Simulation summary

## tetragonal Ni5Mn (P4/mmm, #123)
r²SCAN results
remark: not the ground state
DOS within ~0.2 eV of EF: 0.906 states/eV per atom
electron spin polarization in an energy window around EF: -65.73 %
maximum local spin moment: 3.695 μ_B

## orthorhombic ordered VGe0.5Si1.5 (Amm2, #38)
HSE06 results
DOS within ~0.2 eV of EF: 0.338 states/eV per atom

## rhombohedral B5N2As3 (R3m, #160), pressure: 3 GPa
r²SCAN results
remark: without LO-TO splitting
highest Γ-point phonon frequency: 1124 cm-1

## CuPt-ordered GaAs0.5Sb0.5 (R3m, #160)
PBEsol results
DOS within ~0.2 eV of EF: 0.029 states/eV per atom
Voigt–Reuss–Hill shear modulus: 34.73 GPa
E_Hill: 86.94 GPa
second-order elastic constant C11: 108.8 GPa
second-order elastic constant C12: 35.26 GPa
second-order elastic constant C13: 29.12 GPa